La8As2PNS3 (space group C2/m); PBEsol; ΔH_f: -1.7 eV/atom
Mg3Y2 (space group P4/mmm), neutral Y-site vacancy (V_{Y}) (8-fold site), 40-atom supercell, Y-rich conditions; SevenNet-l3i5 (machine-learned potential); formation energy E_f: 1.3 eV
YScN2 (space group C2/m), neutral Sc-site vacancy (V_{Sc}) (site 1 of 2), 32 atoms/cell; PBEsol (remark: doubtful: the moment doesn't fit the electron count, so bands are partly filled on this k-mesh); total magnetization of the cell: 0.808 μB; largest atomic spin magnetic moment: 0.170 μB
CuAsSe2, (100)-oriented film, about 8 Å thick, orientation given in the ordered crystal's axes, with bismuth in place of the outermost arsenic; r2SCAN; EA: 4.0 eV
NbWCrN3 (space group Cm), neutral Cr-site vacancy (V_{Cr}), 24 atoms/cell; PBEsol+DMFT; maximum dynamically screened moment of a d shell in the paramagnetic state: 3.124 μB; max. instantaneous d moment: 3.374 μB
TiNbSb (space group I4mm); HSE06 (remark: doubtful: it includes the strain energy of another functional's geometry); ΔH_f: -0.4 eV/atom
YNi2Cu4 (space group I4/mmm); MACE-MPA-0 (machine-learned potential); elastic stiffness c44: 44.89 GPa; Poisson's ratio from the Hill-averaged bulk and shear moduli: 0.330; polycrystalline longitudinal elastic wave velocity v_l: 4.681 km s⁻¹; polycrystalline transverse sound velocity: 2.358 km s⁻¹; Debye temperature from elastic wave velocities: 327.1 K
alpha-quartz SiO2 (space group P3221), Ir substituting for Si, 1 in 9; PBEsol; total magnetization of the cell: 1 μB; largest atomic spin magnetic moment: 0.429 μB
CrGe2F6 (space group P-1), two-dimensional crystal, layer count 1; HSE06; ionization potential: 5.5 eV
Au5Ag6Ga (space group Immm), (0 0 1) slab, 11.9 Å thick film; r2SCAN; surface energy γ: 1.0 J/m2
MgScZr (space group P4/nmm); HISS; DOS within ~0.2 eV of E_F: 0.656 states/eV per atom
Sc3FeRu2Si3 (space group Amm2); r²SCAN+SOC; magnetization M: 0.1 μ_B/atom
BaEuTi2O5 (space group I4mm); MACE-MPA-0 (machine-learned potential); polycrystalline transverse sound velocity: 3.269 km s⁻¹; Debye temperature from elastic wave velocities: 448.5 K
La2FeAlO6 (space group I4/m), (1 0 0) slab, 10.8 Å thick film; r²SCAN+rVV10 (remark: not the ground state; doubtful: it includes the strain energy of another functional's geometry); surface energy γ: 1.4 J/m2
In4AlN2As3 (space group R3m); PET-OMat-S (machine-learned potential); elastic stiffness c44: 22.33 GPa; Poisson's ratio from the Hill-averaged bulk and shear moduli: 0.325; hardness (Vickers, empirical estimate): 3.945 GPa; polycrystalline longitudinal elastic wave velocity v_l: 4.293 km s⁻¹; polycrystalline transverse sound velocity: 2.188 km s⁻¹; Debye temperature from elastic wave velocities: 258.6 K
SnPtS2Se2 (space group C2/m), two-dimensional crystal, layer count 1; rev-vdW-DF2 (remark: doubtful); ionization potential: 5.8 eV